{"compound": "3C-silicon carbide", "system": "Cr-on-Si substitution, charge state +2, free-carrier scattering neglected, defect concentration 1 × 10²⁰ cm⁻³", "method": "r2SCAN + T-matrix and Boltzmann transport", "remark": "this method missed its lab check on dopants that give free carriers; the defect's scattering is probably a little low", "mean phonon-defect scattering rate (2 THz) [ns⁻¹]": 0.17, "mean phonon-defect scattering rate (3 THz) [ns⁻¹]": 0.92, "mean phonon-defect scattering rate (4 THz) [ns⁻¹]": 3.2, "mean phonon-defect scattering rate (6 THz) [ns⁻¹]": 27, "mean phonon-defect scattering rate (8 THz) [ns⁻¹]": 130, "mean phonon-defect scattering rate (12 THz) [ns⁻¹]": 93}